{"formula": "mercury zinc sulfide (HgZnS2)", "sg": "P3m1", "case": "(11-20) face, 5.9 Å film", "xc": "PET-MAD-S 1.6 (machine-learned potential)", "surface formation energy [J m⁻²]": 0.31}
{"formula": "vanadium niobium sulfide (VNbS4)", "sg": "Cmmm", "case": "(100) face, 12.3 Å film", "xc": "PBEsol", "surface formation energy [J m⁻²]": 0.52}
{"formula": "Pt5NiGe3Si", "sg": "Amm2", "case": "(010) surface, 3.5 Å film", "xc": "PBE", "remark": "doubtful: it includes the strain energy of another functional's geometry", "surface formation energy [J m⁻²]": 0.84}
{"formula": "C16 Zr2Fe", "case": "(101) face, 10.4 Å film", "xc": "r2SCAN+rVV10", "remark": "doubtful: it includes the strain energy of another functional's geometry", "surface formation energy [J m⁻²]": 2.15}
{"formula": "stannic oxide", "sg": "P3221", "case": "(0001) face, 10.6 Å film", "xc": "PBE+D3", "remark": "doubtful: it includes the strain energy of another functional's geometry", "surface formation energy [J m⁻²]": 0.59}
{"formula": "Al6As2PSb3", "sg": "Cm", "case": "(010) surface, 18.7 Å film", "xc": "CHGNet 0.3.0 (machine-learned potential)", "surface formation energy [J m⁻²]": 0.34}
{"formula": "bcc iron", "case": "(001) face, 14.2 Å film", "xc": "MACE-MPA-0 (machine-learned potential)", "surface formation energy [J m⁻²]": 2.50, "lab value": "Fe (bcc, Im-3m): mean surface energy 2.1 J/m²"}
{"formula": "rock-salt InN", "sg": "Fm-3m", "case": "(001) surface, 20.9 Å film", "xc": "PBE", "remark": "doubtful: it includes the strain energy of another functional's geometry", "surface formation energy [J m⁻²]": 0.69}
{"formula": "CrB-type CaSi", "sg": "Cmcm", "case": "(001) surface, 9.7 Å film", "xc": "PET-OMat-S (machine-learned potential)", "surface formation energy [J m⁻²]": 0.84}
{"formula": "tungsten semicarbide", "sg": "Pbcn", "case": "(001) face, 7.8 Å film", "xc": "r2SCAN+SOC", "remark": "doubtful: it includes the strain energy of another functional's geometry", "surface formation energy [J m⁻²]": 3.48}
{"formula": "indium sesquioxide", "sg": "C2/m", "case": "(001) face, 6.6 Å film", "xc": "PBEsol", "surface formation energy [J m⁻²]": 0.82}
{"formula": "platinum nickel germanide (PtNiGe2)", "sg": "Pmc21", "case": "(010) face, 17.9 Å film", "xc": "PW91", "remark": "doubtful: it includes the strain energy of another functional's geometry", "surface formation energy [J m⁻²]": 1.67}